Computed values

PET-OMAD-S+D3(BJ) (machine-learned potential) predicts that a 2D form of ScBi₂SbTe₆ (Pm) (2L) has a cleavage energy of 0.72 J/m2. DFT (r2SCAN) gives a slab cut parallel to the (0001) plane of Nb₄W₃ (film thickness ~13 Å, {111}-oriented with respect to the parent cubic axes, V in place of the outermost W) a net magnetic moment of 0.28 μB/atom. r2SCAN+SOC gives the (101) surface of Ta2Al (I4/mcm) (13.9 Å film) a surface energy of 2.59 J/m2. PET-OMAD-S (machine-learned potential) gives a Zn(Pd) center (site 2 of 3) in IrPd₅ (P6̄m2) (1-in-45 replacement) a substitution energy of -1.34 eV. DFT (PBEsol) gives SrSbO₂Cl (P2₁/m) (remark: without LO-TO splitting) a highest zone-center phonon frequency of 638 cm-1. PET-OMAD-S (machine-learned potential) predicts that AlGaTeSe₄ (I4̄) has a formation energy of -0.50 eV/atom. DFT (PBEsol) gives a Si(Sb) center in Cs₂SbSnH (P1̄) (1-in-6 replacement) a net spin moment of the cell of 1 μB and a largest spin moment on one atom of 0.263 μB. r2SCAN+rVV10 predicts that a Tl(Pb) center in CsPbCl₂Br (Cmmm) (1-in-6 replacement) has a substitution energy of 1.35 eV. PET-OMat-S (machine-learned potential) gives Hf substituting for Y (next to 5 P and 1 Se) in Y4P3Se (I4/mmm) (1 in 16) a substitution energy of 1.26 eV. WC gives the (101) surface of FeCu2Al4 (I4/mmm) (3.8 Å film) a theoretical band gap of 0.00 eV. DFT (r2SCAN) predicts that a Ba(La) center in LaCuHf₂N₄ (Cmcm) (1-in-6 replacement) has a lattice constant a of 3.310 Å, a lattice constant b of 11.02 Å, a lattice constant c of 11.21 Å, a mean distance from the doped site to its 2 nearest neighbours of 2.549 Å and a change in volume per atom of 0.832 %. r2SCAN+D3(BJ) predicts that Sn₂PtS₆ (C2/m) has a lattice constant a of 13.12 Å, a lattice constant b of 3.623 Å, a lattice constant c of 8.419 Å, a density of 5.337 g/cm³, a mean distance to the nearest neighbour of 2.463 Å and a β of the conventional cell of 103.7 °. DFT (r2SCAN) gives a Ba(Cs) center (6-fold site) in Cs₃IrF₆ (C2/m) (1-in-9 replacement) a net spin moment of the cell of 1 μB and a largest spin moment on one atom of 0.639 μB. r2SCAN+rVV10 predicts that the (110) facet of RhNi₄ (I4/m) (thickness t = 11.9 Å) has a net magnetic moment of 0.84 μB/atom. DFT (PBEsol) predicts that the (11-20) surface of Fe3CoNi (R3m) (4.9 Å film) (remark: not the ground state) has a net magnetic moment of 2.11 μB/atom. SevenNet-l3i5 (machine-learned potential) gives a N(O) center (next to 2 Li and 1 Ta) in LiTaO₃ (Cmcm) (1-in-18 replacement) a substitution energy of 5.05 eV. DFT (r2SCAN) predicts that a K(Ba) center (14-fold site) in Ba₅P₄ (Cmce) (1-in-20 replacement) has a substitution energy of 1.48 eV. PET-OMat-S (machine-learned potential) gives the (101) surface of Ti5Co4Al (P4/mmm) (5.7 Å film) a surface energy of 2.09 J/m2. hybrid DFT (HSE06) gives Sn₂Si₃Ge (P2₁) a theoretical band gap of 0.31 eV. DFT (PBEsol) gives Mg₃Gd₂Ni₂ (Cmmm) a volume of 21.2 Å³/atom. r2SCAN+rVV10 gives the (110) surface of Cs2KCrBr6 (Fm-3m) (11.8 Å film) a theoretical band gap of 1.83 eV. DFT (r2SCAN) predicts that the (100) surface of HfTa2Nb2C5 (C2/m) (10.6 Å film) has a surface energy of 2.41 J/m2. r2SCANh gives stannite Cu₂ZnGeS₄ (I4̄2m) a theoretical widest gap near the Fermi level of 1.478 eV and a theoretical gap between filled and empty levels of 1.478 eV. As measured, it has a band gap of 2.25 eV (stannite, 300 K, direct). WC predicts that Ta₃Cr (Fm3̄m) has a theoretical band gap of 0.00 eV.